{"compound": "tetragonal Cu3Sr2O4Br2", "space_group": "I4/mmm", "system": "N dopant on an O site, 12.5% N-doped", "method": "DFT (PBEsol)", "lattice constant a [Å]": 5.435, "lattice constant c [Å]": 13.38, "mean distance from the doped site to its 3 nearest neighbours [Å]": 1.852, "change in volume per atom [%]": 0.280}
{"compound": "SnSSe", "system": "atomically thin sheet", "method": "DFT (PBEsol)", "lattice constant a [Å]": 3.723, "lattice constant b [Å]": 19.30, "height between the outermost atoms [Å]": 3.285}